Calculated properties

ThReI in R-3m by r²SCAN+rVV10 -> states at the Fermi level 0.52 per eV per atom
rhombohedral cesium ruthenium chloride (CsRuCl6) in #166 by r²SCAN+rVV10 -> volume 28.0 Å³/atom